First-principles data

Q: What does r²SCAN give for Ga on a lattice site in cubic diamond (C) (net charge -1 e) (remark: such values missed their lab check)?
A: The initial-state C 1s BE shift vs. the perfect crystal (avg. of 4 atoms, 1.8 Å from defect center) is -2.77 eV and the initial-state C 1s BE shift vs. the perfect crystal (avg. of 11 atoms, 2.6 Å from defect center) is -0.86 eV.

Task: estimate the r²SCAN result for interstitial Ta in 4H-SiC [P63mc] (4H polytype, charge +1) (remark: such values missed their lab check).
Answer: C 1s XPS binding energy shift from the pristine host (initial-state approximation, one atom 2.1 Å away from the defect center) 0.54 eV, initial-state C 1s BE shift vs. the perfect crystal (avg. of 2 atoms, 2.2 Å from defect center) 0.98 eV, initial-state C 1s BE shift vs. the perfect crystal (avg. of 2 atoms, 2.4 Å from defect center) 1.10 eV, C 1s XPS binding energy shift from the pristine host (initial-state approximation, one atom 2.5 Å away from the defect center) 1.08 eV, C 1s XPS binding energy shift from the pristine host (initial-state approximation, one atom 3.6 Å away from the defect center) 0.42 eV and C 1s XPS binding energy shift from the pristine host (initial-state approximation, one atom 3.9 Å away from the defect center) 0.58 eV